Simulation summary

Ti3C2N in I4/mmm by HISS → lowest zone-center optical phonon frequency (negative if imaginary) 277.1 cm⁻¹
SbTe5 in P2/m, no. 10, (001) biaxial strain, ε∥ = +3%, ε⊥ = 0 by GGA-PBEsol → lowest zone-center optical phonon frequency (negative if imaginary) -31.21 cm⁻¹
Si2CGe in P63mc, no. 186 by PET-MAD-S 1.6 (machine-learned potential) → lowest zone-center optical phonon frequency (negative if imaginary) 78.89 cm⁻¹
Zr2NiZn in P4/mmm, no. 123 by SevenNet-0 (machine-learned potential) → lowest zone-center optical phonon frequency (negative if imaginary) 71.03 cm⁻¹
RbK4CuO2S in P4/mmm, no. 123 by r²SCAN → lowest zone-center optical phonon frequency (negative if imaginary) 52.95 cm⁻¹, average ε∞ 3.001, long-wavelength refractive index n∞ averaged over polarisation directions 1.732
ordered Si0.5Sn0.5 in P63mc, no. 186 by GFN1-xTB (tight binding) → lowest zone-center optical phonon frequency (negative if imaginary) 21.81 cm⁻¹
Pb4Cd2Se5Te in P-3m1, no. 164, (0001) in-plane biaxial strain of +1.5% by PET-MAD-S 1.6 (machine-learned potential) → lowest zone-center optical phonon frequency (negative if imaginary) 21.71 cm⁻¹
Cu4SnGeS6 in Cm, no. 8, (100) in-plane biaxial strain of +1% by PET-OMat-S (machine-learned potential) → lowest zone-center optical phonon frequency (negative if imaginary) 54.79 cm⁻¹
Li2MgZnN2 in R3m, no. 160 by PET-OMat-S (machine-learned potential) → lowest zone-center optical phonon frequency (negative if imaginary) 193.2 cm⁻¹
RbNa2H3 in Immm, no. 71 by LDA → lowest zone-center optical phonon frequency (negative if imaginary) 80.12 cm⁻¹
BaCuSn3 in I4mm, no. 107, (100) in-plane biaxial strain of +0.5% by r²SCAN → lowest zone-center optical phonon frequency (negative if imaginary) 66.70 cm⁻¹
Mg3BN3 in P4/mmm, no. 123, P = 15 GPa by PET-OMAD-S (machine-learned potential) → lowest zone-center optical phonon frequency (negative if imaginary) 152.6 cm⁻¹
MgSc3Mn2 in P4/mmm, no. 123 by r²SCAN (remark: doubtful: it relaxed to a cell whose proportions differ from the given one's by over 8%) → lowest zone-center optical phonon frequency (negative if imaginary) 104.7 cm⁻¹
Sc4Ir2Pt in R-3m by GGA-PBEsol → lowest zone-center optical phonon frequency (negative if imaginary) 84.79 cm⁻¹, ρph(300 K) in the ab plane 14.32 μΩ·cm, c-axis resistivity due to electron-phonon scattering at room temperature 14.78 μΩ·cm, electron-phonon coupling strength λ 0.217, electron mean free path at room temperature 10.62 nm
TaIrAu in Imm2, no. 44 by SevenNet-0 (machine-learned potential) (remark: doubtful: it relaxed to a cell whose proportions differ from the given one's by over 8%) → lowest zone-center optical phonon frequency (negative if imaginary) 67.05 cm⁻¹
LaNi3Cu2 in P6/mmm, no. 191, (0001) in-plane biaxial strain of +1.2% by r²SCAN → lowest zone-center optical phonon frequency (negative if imaginary) 52.54 cm⁻¹
BaRaCaTeO6 in F-43m, no. 216 by GGA-PBEsol → lowest zone-center optical phonon frequency (negative if imaginary) 55.09 cm⁻¹, average ε∞ 4.038, long-wavelength refractive index n∞ averaged over polarisation directions 2.009, extraordinary minus ordinary refractive index 0.000
NbFeNiSi2 in I-4m2, no. 119, lattice parameters set to ZrFeNiSi2 values by GGA-PBEsol → lowest zone-center optical phonon frequency (negative if imaginary) 113.8 cm⁻¹
CaCo2Si2 in I4/mmm, -2.4% biaxial strain in the (001) plane by HSE06 → lowest zone-center optical phonon frequency (negative if imaginary) 225.9 cm⁻¹
ordered In0.25Al0.75P in P3m1, no. 156 by LDA → lowest zone-center optical phonon frequency (negative if imaginary) 57.83 cm⁻¹
HgCdSTe in R3m, no. 160 by GGA-PBEsol → lowest zone-center optical phonon frequency (negative if imaginary) 23.43 cm⁻¹, average lattice thermal conductivity at room temperature 1.335 W m-1 K-1, κL (⊥ c, 300 K) 1.393 W m-1 K-1, average lattice thermal conductivity of the isotopically pure crystal at room temperature 1.342 W m-1 K-1
Hf2MoC3 in P-3m1, no. 164 by PET-OMat-S (machine-learned potential) → lowest zone-center optical phonon frequency (negative if imaginary) 104.9 cm⁻¹
Cu2In in Cmcm, no. 63 by HISS → lowest zone-center optical phonon frequency (negative if imaginary) 82.84 cm⁻¹
SrAl2P2 in P63/mmc, no. 194 by GGA-PBEsol → lowest zone-center optical phonon frequency (negative if imaginary) 52.20 cm⁻¹